Simulation summary

RPBE//rev-vdW-DF2 gives CF₄* dissociation to CF₃* + F* at the (100) surface of iridium an activation energy from the adsorbed reactant of 2.07 eV and a transition-state energy relative to the gas-phase reactant of 2.14 eV.